Simulation summary

## AuCr₃O₈ (space group C2/m)
r2SCAN+U results
electrons per atom (filled shells, Au 5d): 9.4
band centre from the valence band top (filled shells, Au 5d): -1.63 eV
electrons per atom (filled shells, Cr 3d): 3.9
band centre from the valence band top (filled shells, Cr 3d): -4.24 eV
electrons per atom (filled shells, O 2p): 4.7
band centre from the valence band top (filled shells, O 2p): -3.74 eV

## Rb₂Tl₂CdBr₆ (space group C2/m)
r2SCAN+rVV10 results
electrons per atom (filled shells, Rb 4p): 6.0
band centre from the valence band top (filled shells, Rb 4p): -9.70 eV
electrons per atom (filled shells, Tl 6s): 1.9
band centre from the valence band top (filled shells, Tl 6s): -3.57 eV
electrons per atom (filled shells, Tl 6p): 0.8
electrons per atom (filled shells, Cd 4d): 10

## C7H2ClF3O2 (space group P21/c)
r2SCAN+rVV10 results
electrons per atom (filled shells, C 2p): 2.4
band centre from the valence band top (filled shells, C 2p): -5.55 eV
electrons per atom (filled shells, H 1s): 0.5
band centre from the valence band top (filled shells, H 1s): -6.77 eV
electrons per atom (filled shells, O 2p): 4.6
band centre from the valence band top (filled shells, O 2p): -4.00 eV

## Ag₅Au₆Ga (space group Immm)
r²SCAN results
electrons per atom (filled shells, Ga 4p): 2.5
band centre from the Fermi level (filled shells, Ga 4p): -4.21 eV